## CsHgNO₃Cl₂(10-12) in P6₃/mmc
r2SCAN+rVV10 results
electron affinity (semilocal DFT): 3.46 eV
ionisation energy I at the semilocal level: 7.06 eV

## Cd(HF2)2 in Fddd, (011) surface
r2SCAN+rVV10 results
electron affinity (semilocal DFT): 4.16 eV
ionisation energy I at the semilocal level: 9.83 eV

## La2Zr2O7 in Fd-3m, (211) surface
r²SCAN results
remark: a learned potential puts a cut that couldn't be used 0.42 J/m² lower
electron affinity (semilocal DFT): 1.04 eV
ionisation energy I at the semilocal level: 5.65 eV

## MgCN₂(01-12) in R-3m
r2SCAN+rVV10 results
electron affinity (semilocal DFT): 1.37 eV
ionisation energy I at the semilocal level: 5.61 eV

## ZrNa₂Cl₆(0001) in R-3
r2SCAN+rVV10 results
electron affinity (semilocal DFT): 4.27 eV
ionisation energy I at the semilocal level: 8.29 eV

## Al₂CaO₄(11-20) in P6₃22
r2SCAN+rVV10 results
remark: about 1.7 eV less on a face of like energy; a learned potential puts a cut that couldn't be used 0.34 J/m² lower; the crystal distorts in a learned potential
electron affinity (semilocal DFT): 3.63 eV
ionisation energy I at the semilocal level: 7.33 eV

## HfCa₂O₄(111) in Pbam
r2SCAN+rVV10 results
electron affinity (semilocal DFT): 0.97 eV
ionisation energy I at the semilocal level: 5.29 eV

## AcNbO4 in I41/a, (001) surface
r2SCAN+rVV10 results
electron affinity (semilocal DFT): 2.17 eV
ionisation energy I at the semilocal level: 7.11 eV

## WBi₂O₆(20-1) in C2/m
r2SCAN+rVV10 results
electron affinity (semilocal DFT): 4.64 eV
ionisation energy I at the semilocal level: 6.99 eV

## PtLi₂F₆(101) in P4₂/mnm
r2SCAN+rVV10 results
remark: about 1.2 eV more on a face of like energy
electron affinity (semilocal DFT): 4.66 eV
ionisation energy I at the semilocal level: 7.76 eV

## double perovskite MgPb₂TeO₆(110) in Fm-3m
r2SCAN+rVV10 results
remark: about 1.2 eV less on a face of like energy; the crystal distorts in a learned potential
electron affinity (semilocal DFT): 3.16 eV
ionisation energy I at the semilocal level: 6.56 eV

## Ba₃ZnB₅O₁₄P(111) in Pmn2₁
r2SCAN+rVV10 results
remark: from the mean of two faces 1.4 eV apart; a learned potential puts a cut that couldn't be used 0.24 J/m² lower
electron affinity (semilocal DFT): 1.15 eV
ionisation energy I at the semilocal level: 6.68 eV